{"compound": "Bi3SbSTe5", "space_group": "Cm", "system": "neutral Te vacancy (site 1 of 5), 30-atom cell, from the pure elements", "method": "SevenNet-l3i5+D3(BJ) (machine-learned potential)", "energy of formation [eV]": 1.3}
{"compound": "tetragonal LiCd2GaS4", "space_group": "No. 121", "method": "MACE-MPA-0 (machine-learned potential)", "modulus of rigidity (Hill average) [GPa]": 18.65, "polycrystalline Young's modulus (Hill) [GPa]": 49.08, "elastic constant C11 [GPa]": 56.85, "elastic constant C12 [GPa]": 34.54, "elastic constant C13 [GPa]": 38.77, "elastic constant C33 [GPa]": 62.66}
{"compound": "rhombohedral BaSrCuGe (11-20)", "space_group": "No. 160", "system": "film 6.5 angstroms in thickness", "method": "DFT (LDA)", "remark": "doubtful: it includes the strain energy of another functional's geometry", "E_surf [J/m2]": 0.7}
{"compound": "trigonal RbGaSbH (11-20)", "space_group": "No. 156", "system": "film 10.9 angstroms in thickness", "method": "DFT-r2SCAN", "E_surf [J/m2]": 0.4}